Simulation summary

r2SCAN gives PaRuB4 [Cmmm] a calculated band gap including spin-orbit coupling of 0.00 eV.

r2SCAN+rVV10 gives Ag3SnTe2 [C2/m, monoclinic] a density of states at the Fermi level with spin-orbit coupling of 0.07 per eV per atom.